Calculated properties

dielectric-dependent PBE0 predicts that an a-P2Zn2O7/4H-SiC gate stack (remark: a learned potential made the glass) has a calculated insulator band gap of 7.562 eV.
dielectric-dependent PBE0 predicts that an a-Y0.9Ga0.1O1.5/1L molybdenum disulfide gate stack (remark: a learned potential made the glass; this method failed its lab check) has a calculated insulator band gap of 5.679 eV.
dielectric-dependent PBE0 gives an a-DyLaO3/1L molybdenum disulfide gate stack (remark: a learned potential made the glass; this method failed its lab check; 4f levels left out) a calculated insulator band gap of 5.279 eV.
dielectric-dependent PBE0 gives an a-Ta0.9Lu0.1O2.4/gallium nitride gate stack (remark: a learned potential made the glass) a calculated insulator band gap of 5.649 eV.
dielectric-dependent PBE0 gives an a-Nb0.7Ta0.3O2.5/1L tungsten disulfide gate stack (remark: a learned potential made the glass; this method failed its lab check) a calculated insulator band gap of 5.249 eV.
dielectric-dependent PBE0 predicts that amorphous Sc0.6Ge0.4O1.24N0.31 on 4H-SiC (remark: a learned potential made the glass) has a calculated insulator band gap of 4.722 eV.
dielectric-dependent PBE0 predicts that an a-AlN/1L tungsten diselenide gate stack (remark: a learned potential made the glass; this method failed its lab check) has a calculated insulator band gap of 3.638 eV.
dielectric-dependent PBE0 predicts that an a-Ca0.6Sr0.4O/gallium nitride gate stack (remark: a learned potential made the glass) has a calculated insulator band gap of 4.547 eV.
dielectric-dependent PBE0 predicts that an a-Be0.9Ge0.1O1.1/4H-SiC gate stack (remark: a learned potential made the glass) has a calculated insulator band gap of 7.397 eV.
dielectric-dependent PBE0 gives an a-Y0.6Hf0.4O1.7/gallium nitride gate stack (remark: a learned potential made the glass) a calculated insulator band gap of 5.995 eV.
dielectric-dependent PBE0 predicts that amorphous Zr0.9Ba0.1O1.38N0.35 on GaN (remark: a learned potential made the glass) has a calculated insulator band gap of 4.527 eV.
dielectric-dependent PBE0 gives an a-Hf2La2O7/4H-SiC gate stack (remark: a learned potential made the glass) a calculated insulator band gap of 5.764 eV.
dielectric-dependent PBE0 predicts that an a-Ga0.5Mg0.5O0.91N0.23/4H-SiC gate stack (remark: a learned potential made the glass) has a calculated insulator band gap of 3.802 eV.
dielectric-dependent PBE0 gives amorphous Ga0.6Zr0.4O1.7 on GaN (remark: a learned potential made the glass) a calculated insulator band gap of 5.289 eV.
dielectric-dependent PBE0 gives an a-AlO0.6N0.6/1L tungsten diselenide gate stack (remark: a learned potential made the glass; this method failed its lab check) a calculated insulator band gap of 4.697 eV.
dielectric-dependent PBE0 predicts that amorphous Dy0.6Zr0.4O1.7 on GaN (remark: a learned potential made the glass; 4f levels left out) has a calculated insulator band gap of 5.785 eV.